Crystal & Symmetry & Theory & Bulk modulus [GPa] \\
\hline
BaInAl2Ge & Imm2 & DFT-PBEsol & 52 \\
HfNbO4 & I41md & DFT-HSE06 & 232 \\
Fe$_{2}$BaSbAs & I4mm, tetragonal & DFT-PBEsol & 74 \\
GaMgPt$_{2}$ & P4/mmm, tetragonal & DFT-HSE06 & 156 \\
Ba4ZnBi5 & C2/m & DFT-PBEsol & 34 \\
LiRbTe & P4/nmm, tetragonal & PET-OMat-S (machine-learned potential) & 18 \\
BiP5 & Cm & rev-vdW-DF2 & 35 \\
SnHf$_{2}$Ba$_{3}$O$_{9}$ & P$\bar{3}$m1, trigonal & DFT-PBEsol & 164 \\
Au$_{9}$Pt$_{2}$Li & P$\bar{3}$m1, trigonal & DFT-PBEsol & 171 \\
Al$_{4}$InSb$_{5}$ & Imm2, orthorhombic & PET-OMat-S (machine-learned potential) & 45 \\
Cu$_{2}$Zr$_{2}$GeSiP$_{2}$ & P$\bar{4}$m2, tetragonal & DFT-PBEsol & 149 \\
MgSrBaP$_{2}$ & Cm, monoclinic & PET-MAD-S 1.6+D3(BJ) (machine-learned potential) & 44 \\